Crystal & Symmetry & System & Functional & Remark & Result \\
\hline
dissociative electron ionisation of an isolated CHF$_{2}$OCH$_{3}$ molecule into CHF$_{2}$⁺, neutral OCH$_{3}$ and 2 outgoing electrons & - & parent molecule: difluoromethyl methyl ether & B2GP-PLYP-D3(BJ)//ωB97X-D3(BJ) & this method's mean absolute error is over its lab check's limit & 0 K thermochemical limit for the reaction 12.93 eV \\
diamond (C) & - & $\mathrm{As_{i}}$, defect charge +1, spin moment 2 μ$_{B}$, phonon-electron scattering not included & HSE06 (partly with r2SCAN force constants) + T-matrix and Boltzmann transport & the same calculation in r2SCAN missed its lab check on dopants that give free carriers; leaves out scattering by the defect's spin or reorientation; from a small supercell, whose images affect the defect strongly & κ$_{L}$ at 300 K with 1 × 10¹⁷ defects/cm³ 2570 W/m-K; phonon thermal conductivity at 300 K and a defect density of 1 × 10¹⁸ cm⁻³ 2270 W/m-K; lattice heat conductivity for 1 × 10¹⁹ defects per cubic centimeter at 300 K 1320 W/m-K; 300 K lattice thermal conductivity at a defect density of 1E20 cm-3 413 W/m-K \\
gaseous SF & - & name: sulfur monofluoride & binary-encounter-Bethe (BEB) theory on Hartree-Fock orbitals with an ωB97M-V threshold & not checked against measurements & ionization rate constant K$_{iz}$ for Maxwellian electrons at T$_{e}$ = 2 eV 9.4e-17 m³/s; ionization rate constant K$_{iz}$ for Maxwellian electrons at T$_{e}$ = 3 eV 7.8e-16 m³/s; ionization rate constant K$_{iz}$ for Maxwellian electrons at T$_{e}$ = 5 eV 5e-15 m³/s; ionization rate constant K$_{iz}$ for Maxwellian electrons at T$_{e}$ = 10 eV 2.6e-14 m³/s \\
amorphous Al$_{2}$O$_{3}$ surface with OH at an areal density of 7.2 nm⁻² & - & surface Al atom (bonded to 5 O, and to F of the adsorbate; 1.9 Å below the adsorbate-free surface's top heavy atom) beside intact adsorbed XeF2, areal coverage of 0.90 per square nanometer & PBEsol ΔSCF on r2SCAN+rVV10 geometries & its lab check passed, but had no case like this; one small patch, and a learned potential made the glass; the surface is metastable, as it has a lower form; at best metastable, as a reacted form is lower & Al 2p3/2 binding energy shift relative to the substrate peak 0.84 eV \\
O atom loss from gaseous Ge(O)H to form GeH & - & - & r2SCAN-D4//ωB97X-D3(BJ) & not checked against measurements & BDE at 0 K 4.80 eV \\
(110) surface of tungsten, initially bare, with 3.5 chlorine atoms added per square nanometer & - & recoil ejection of Cl from the surface, Cl knocked outward at 0° to the surface normal, no atom higher, 3 Cl-W bonds to the substrate, 0.85 nm² supercell at 0 K & r2SCAN molecular dynamics & this method missed its lab check on differences between elements' cohesive energies & recoil energy threshold 4.36 eV; ratio of the recoil energy threshold to the removal energy with atoms held fixed 1.02 \\
short-circuited IrAl(001)/Al$_{0.67}$Sc$_{0.33}$N(0001)/IrAl(001) capacitor with a wurtzite film and Ir-terminated electrodes & - & t = 8 cation layers, ordered zigzag chains of minority cations, IrAl (CsCl type) strained to film, monodomain, abrupt interfaces & r2SCAN+rVV10 & not checked against measurements & average out-of-plane polar cation–anion displacement in the bulk 0.50 angstrom \\
thermal ALD of Ru on Ru(0001) from Ru(MeCp)2, then O3, then H2 & - & doses: 10 Pa for 2 s then 100 Pa for 10 s then 100 Pa for 10 s, with 5 s purges & a mean-field microkinetic model on RPBE//rev-vdW-DF2 (worse than guessing on published processes) & this model missed its lab check; the model has no sink for the precursor's carbon, so any that stays limits growth; etching; that may be false, as this functional puts deposition too far uphill; etching may be this functional's error & net Ru growth per cycle at 400 °C -1.1 atoms/nm² \\
a-SiO$_{2}$ (4.1 Si-CH$_{3}$/nm²) & - & N atom (in a molecule with no bond to the surface; bonded to 2 C and Hf; one of 3 alike) of intact adsorbed HfCp(NMe2)3, areal coverage of 0.69 per square nanometer & HSE06 ΔSCF on r2SCAN+rVV10 geometries & not checked against measurements; one small patch, and a learned potential made the glass & binding-energy shift of the N 1s photoelectron line from that of N with 2 C and one Hf as bonded neighbours in the gaseous HfCp(NMe2)3 precursor -0.80 eV \\
isolated system of one neutral strontium atom and one neutral cadmium atom & - & spin-polarized (unrestricted), lowest state found & scalar-relativistic r2SCAN & - & net number of unpaired electrons at 2.4 Å 2; net number of unpaired electrons at 2.6 Å 2; net number of unpaired electrons at 2.8 Å 0.00; net number of unpaired electrons at 3 Å 0.00; net number of unpaired electrons at 3.25 Å 0.00; net number of unpaired electrons at 3.5 Å 0.00 \\
Cu$_{2}$O (copper oxide) & Pn$\bar{3}$m & $\mathrm{V_{Cu}}$–$\mathrm{V_{Cu}}$ center, energetically preferred configuration in each charge state & HSEsol & not checked against measurements & defect relaxation volume for q = 0 -16.4 Å^3 \\
gas-phase reaction AlCl3(NCMe) → AlCl3 + MeCN & - & NCMe: acetonitrile & a collision-limit estimate on CCSD(T)//PBE0-D3(BJ) & not checked against measurements & upper limit of log10 k∞ (k∞ in s⁻¹) at 200 °C 4.6; upper limit of log10 k∞ (k∞ in s⁻¹) at 300 °C 6.9; upper limit of log10 k∞ (k∞ in s⁻¹) at 400 °C 8.5 \\